DFT results

When SiMe3Cl adsorbed on GaN(0001), with three Cl for every four top Ga atoms (associative (non-dissociative) adsorption at 0.95 nm⁻²) is calculated with r2SCAN+rVV10 (remark: the slab has an unscreened polarization field), the shortest nonbonded distance from adsorbate Cl to surface Cl is 3.56 Å.